Computed values

LaW3O9 (lanthanum tungsten oxide) in P4/mmm, tetragonal / r2SCAN, from the Fermi surface / direction-averaged plasma frequency: 3.66 eV
intermetallic Ho2TcIn in Fm-3m, cubic / PBEsol, at 300 K with vibrations / mean atomic volume at T = 300 K from the PBEsol functional with lattice vibrations: 21.91 Å^3/atom
ScNb3C4 in P4/mmm / r2SCAN+rVV10 / atomic volume: 11.4 Å^3/atom
potassium fluoborate (KBF4) in Cmcm, orthorhombic / HSE06 / calculated Eg: 10.27 eV